First-principles data

When substitutional platinum on the titanium site in TiRh3 intermetallic [Pm-3m, no. 221] (1 in every 8 substituted) is calculated with WC, the near-Fermi-level density of states (DOS, window half-width ≈ 0.4 eV) is 0.912 states/eV per atom.

When substitutional sulfur on the oxygen site (5-fold site) in potassium barium ruthenium oxide KBa3Ru2O9 [P-3m1, no. 164] (1 in every 18 substituted) is calculated with GGA-PBEsol (remark: not the ground state; doubtful: the cell isn't fully relaxed), the near-Fermi-level density of states (DOS, window half-width ≈ 0.4 eV) is 0.504 states/eV per atom, the degree of spin polarisation around E_F is 11.20 %, the total spin moment m_s of the cell is 3.204 Bohr magnetons and the maximum atom-resolved spin moment is 1.018 Bohr magnetons.

When substitutional germanium on the arsenic site (site 3 of 5) in ordered MoP0.75As1.25 [Cm, no. 8] (1 in every 15 substituted) is calculated with r2SCAN+rVV10, the near-Fermi-level density of states (DOS, window half-width ≈ 0.4 eV) is 0.306 states/eV per atom.

When In substituting for Ge in BaPdGeSi2 [I4mm] (1 in 5) is calculated with HSE, the near-Fermi-level density of states (DOS, window half-width ≈ 0.4 eV) is 0.291 states/eV per atom.

We ran vdW-DF3-opt2 on a neutral Rh-on-Mg antisite in MgHfRh4Zn2 [P4/mmm] (32-atom cell) and found that its near-Fermi-level density of states (DOS, window half-width ≈ 0.4 eV) is 0.526 states/eV per atom.

We ran HSE on the hafnium bismuth silicide Hf18BiSi11 [Amm2, no. 38] and found that its near-Fermi-level density of states (DOS, window half-width ≈ 0.4 eV) is 0.470 states/eV per atom.

When a neutral aluminum monovacancy (site 1 of 3) in NbRu5NiAl5 intermetallic [I-4m2, no. 119] (24 atoms/cell) is calculated with GAM, the near-Fermi-level density of states (DOS, window half-width ≈ 0.4 eV) is 0.706 states/eV per atom.

When Sb substituting for Au in Au3Cu [Pm-3m] (1 in 24) is calculated with GGA-PBEsol (remark: doubtful), the near-Fermi-level density of states (DOS, window half-width ≈ 0.4 eV) is 0.319 states/eV per atom.

We ran r2SCAN+SOC on Cd substituting for Ag in Ru6CoAg [P4/mmm] (1 in 4) and found that its near-Fermi-level density of states (DOS, window half-width ≈ 0.4 eV) is 1.248 states/eV per atom.

We ran HSE on a neutral barium interstitial in barium sulfide Ba2S [P4/nmm, no. 129] (24 atoms/cell) and found that its near-Fermi-level density of states (DOS, window half-width ≈ 0.4 eV) is 0.602 states/eV per atom.

When Au2ZnAgPd4In4 [Cm, no. 8] is calculated with r²SCAN, the near-Fermi-level density of states (DOS, window half-width ≈ 0.4 eV) is 0.296 states/eV per atom.

We ran GAM on Pt substituting for Co in VCo3 [Pm-3m] (1 in 24) and found that its near-Fermi-level density of states (DOS, window half-width ≈ 0.4 eV) is 1.177 states/eV per atom.

When TaWMo4Al2 [R-3m] is calculated with HSE, the near-Fermi-level density of states (DOS, window half-width ≈ 0.4 eV) is 0.789 states/eV per atom.

When substitutional selenium on the tellurium site (4-fold site) in pyrite-type Ir3Te8 [R-3, no. 148] (1 in every 32 substituted) is calculated with optB88-vdW, the near-Fermi-level density of states (DOS, window half-width ≈ 0.4 eV) is 0.318 states/eV per atom.

When Sr2AuIn6 [P-3] is calculated with WC, the near-Fermi-level density of states (DOS, window half-width ≈ 0.4 eV) is 0.480 states/eV per atom.

We ran r²SCAN on substitutional tin on the hafnium site (site 1 of 2) in hafnium zirconium titanium nitride HfZrTiN3 [P-6m2, no. 187] (1 in every 8 substituted) and found that its near-Fermi-level density of states (DOS, window half-width ≈ 0.4 eV) is 0.303 states/eV per atom.

When Ti4NbAl11 [P4mm] is calculated with r2SCAN+D3(BJ), the near-Fermi-level density of states (DOS, window half-width ≈ 0.4 eV) is 0.394 states/eV per atom.

We ran DFT-LDA on a neutral zinc monovacancy in Cu9ZnGa2 intermetallic [P4/mmm, no. 123] (48 atoms/cell) and found that its near-Fermi-level density of states (DOS, window half-width ≈ 0.4 eV) is 0.293 states/eV per atom.

We ran GGA-PBEsol on the palladium gallium phosphide Pd5GaP [P4/mmm, no. 123] and found that its near-Fermi-level density of states (DOS, window half-width ≈ 0.4 eV) is 0.177 states/eV per atom.

When Nb substituting for W (next to 3 S and 3 Te) in Ta2W2S7Te [P3m1] (1 in 8) is calculated with r2SCAN+D3(BJ) (remark: doubtful: the cells may differ in a second way, such as a distortion that only some of them made, so their differences needn't come from the stated change), the near-Fermi-level density of states (DOS, window half-width ≈ 0.4 eV) is 0.452 states/eV per atom.

When substitutional calcium on the strontium site in Sr2Pt2Sn intermetallic [P-1, no. 2] (1 in every 12 substituted) is calculated with r²SCAN, the near-Fermi-level density of states (DOS, window half-width ≈ 0.4 eV) is 0.456 states/eV per atom.

When the calcium ruthenium nickel germanide Ca2RuNiGe2 [P-4m2, no. 115] is calculated with MS0, the near-Fermi-level density of states (DOS, window half-width ≈ 0.4 eV) is 0.538 states/eV per atom.

When W substituting for Ta (site 4 of 5) in Ta5NbC3 [P3m1] (1 in 20) is calculated with HSE, the near-Fermi-level density of states (DOS, window half-width ≈ 0.4 eV) is 0.230 states/eV per atom.

When a neutral molybdenum monovacancy in ScMo2Fe9 intermetallic [R-3m, no. 166] (36 atoms/cell) is calculated with GGA-PBEsol, the near-Fermi-level density of states (DOS, window half-width ≈ 0.4 eV) is 1.196 states/eV per atom, the degree of spin polarisation around E_F is -0.53 %, the total spin moment m_s of the cell is 34.17 Bohr magnetons and the maximum atom-resolved spin moment is 1.827 Bohr magnetons.

We ran HSE on a neutral hafnium monovacancy in hafnium zirconium iridium antimonide Hf3Zr3IrSb2 [P31m, no. 157] (27 atoms/cell) and found that its near-Fermi-level density of states (DOS, window half-width ≈ 0.4 eV) is 0.556 states/eV per atom.

We ran GGA-PBEsol on the yttrium copper silicide YCuSi [P63/mmc, no. 194] and found that its near-Fermi-level density of states (DOS, window half-width ≈ 0.4 eV) is 0.451 states/eV per atom.

We ran GGA-PBEsol on the titanium bismuth antimonide Ti2BiSb [P21, no. 4] and found that its near-Fermi-level density of states (DOS, window half-width ≈ 0.4 eV) is 0.650 states/eV per atom and its enthalpy of mixing ΔH_mix from the P213 end members TiBi and TiSb is 8.018 meV/atom.

When the titanium manganese selenide Ti4MnSe8 [I-4m2, no. 119] is calculated with GGA-PBEsol, the near-Fermi-level density of states (DOS, window half-width ≈ 0.4 eV) is 0.645 states/eV per atom, the degree of spin polarisation around E_F is 27.54 % and the maximum atom-resolved spin moment is 3.928 Bohr magnetons.

When ordered Si0.5Ge0.25Sn0.25 [Pmm2, no. 25] is calculated with HSE, the near-Fermi-level density of states (DOS, window half-width ≈ 0.4 eV) is 0.056 states/eV per atom.

We ran mBEEF on La5Sn2Ge [Pbam] and found that its near-Fermi-level density of states (DOS, window half-width ≈ 0.4 eV) is 0.927 states/eV per atom.

When Pd substituting for Ir in YIrAl4Si2 [P4/mmm] (1 in 4) is calculated with GGA-PBEsol, the near-Fermi-level density of states (DOS, window half-width ≈ 0.4 eV) is 0.328 states/eV per atom.

When HfIrRhSn intermetallic [I-4m2, no. 119] is calculated with LDA (VWN) (remark: doubtful: the average over energy may be far from the value at the Fermi level itself, and can even change the other way), the near-Fermi-level density of states (DOS, window half-width ≈ 0.4 eV) is 0.536 states/eV per atom.